According to DFT (r2SCAN), Hf5Al2C3 (No. 166) has a calculated band gap E_g of 0.00 eV.
According to hybrid DFT (HSE06), Rb3AlP2 (No. 72) has a calculated band gap E_g of 1.29 eV.
According to hybrid DFT (HSE06), CaHf2SnS6 (No. 11) has a calculated band gap E_g of 1.63 eV.
At the HSE06+D3 level, Pt2BP7F24 (No. 160) shows a calculated band gap E_g of 3.94 eV.
According to hybrid DFT (HSE06), SbSiN (No. 29) has a calculated band gap E_g of 0.40 eV.
According to hybrid DFT (HSE06), Al4AsP3 (P3m1) has a calculated band gap E_g of 2.37 eV.
At the hybrid DFT (HSE06) level, GaSbO3 (No. 148) shows a calculated band gap E_g of 4.26 eV.
At the DFT (r2SCAN) level, RbInSe2 (I-42d) shows a calculated band gap E_g of 1.81 eV.